Calculations on the $\mathrm{F_{O}}$ defect in m-zirconia (O site with CN = 3, net defect charge +1 e) with HSE06 yield a shortest F–O interatomic distance of 2.49 Å, a spring constant for stretching between fluorine and the closest oxygen atom of 3.7 eV/Å², a F–O distance to the 2nd nearest O atom of 2.56 Å and a bond-stretching force constant between fluorine and its 2nd closest oxygen atom of 3.4 eV/Å².